First-principles data

compound & space group & case & method & remark & result \\
\hline
Mn4AlGe & Pmc21 & neutral Ge-on-Mn antisite (next to 3 Al, 2 Ge and 7 Mn), 24-atom cell, from the pure elements & DFT-HSE06 & doubtful: it includes the strain energy of another functional's geometry & defect formation enthalpy ΔH$_f$ 0.46 eV \\
KNaHg$_2$Br$_6$ & No. 148 & - & DFT-PBEsol & without LO-TO splitting & maximum zone-center phonon frequency (no LO-TO splitting) 158 cm-1 \\
Y$_4$Pd$_3$Ge & No. 25 & - & r2SCAN+SOC & - & N(E) within ~0.4 eV of E$_F$ 0.647 states/eV per atom \\
Ti3PdAl2 & Cmmm & (100) surface, 5.7 Å film & DFT-r2SCAN & - & γ$_{surf}$ 1.90 J/m^2 \\
BiAlO$_3$ & - & (100) surface slab, thickness: approx. 8 Å, indexing: ordered cell & DFT-PBEsol & - & ionization potential 5.62 eV \\
Cr$_4$NiGaS$_8$ & No. 119 & Bi replacing S (Bi$_\text{S}$) (next to 3 Cr and 1 Ni), 1 out of 16 & PBEsol+DMFT & - & largest local d moment surviving at long times in the paramagnet 3.072 μ_B; largest instantaneous d-shell moment m$_{inst}$ 3.309 μ_B \\
Hg$_6$SSe$_2$Te$_3$ & No. 1 & Sb replacing Te (Sb$_\text{Te}$) (site 1 of 3), 1 out of 9 & DFT-PBEsol & - & ΔE$_{sub}$ 0.83 eV \\
K$_2$LaBiSe$_4$ & No. 10 & - & DFT-HSE06 & doubtful & hole effective mass m$_h$* harmonically averaged over directions 0.809 m0 \\
Fe$_6$GeGa & No. 187 & - & DFT-HSE06 & - & computed energy gap 0.00 eV \\
Cs$_2$I$_3$BrF$_2$ & No. 107 & - & mTASK & - & electron effective mass m* 0.64 m0 \\
GeSiC & Cm & neutral C vacancy (site 1 of 2), 36-atom cell & r2SCAN+SOC & - & N(E) within ~0.4 eV of E$_F$ 0.119 states/eV per atom \\
NiAgCu$_4$Al$_2$ & No. 160 & (11$\bar{2}$0) slab, 6.2 Å thick & DFT-HSE06 & doubtful: it includes the strain energy of another functional's geometry & γ$_{surf}$ 1.34 J/m^2 \\